| Compound | Case | Method | Remark | Bader charge of the attacked Sr [e] | Bader charge of the leaving O [e] | Bader charge of the molecule's O [e] | Bader charge of the transferred H [e] |
|---|---|---|---|---|---|---|---|
| amorphous-phase SrTiO3 | reaction Sr-O + H2O → Sr-OH + H-O of one molecule with one Sr-O bond, at one 2.59 Å bond picked as typical, with the attacked Sr bonded to 7 O, and the leaving O to 1 Ti and 3 Sr at angles of 106°, 110° and 118° to the bond, with the molecule beside it, before it reacts | r2SCAN+rVV10 | a learned potential made the glass; other bonds change too | 1.65 | -1.29 | -1.34 | 0.63 |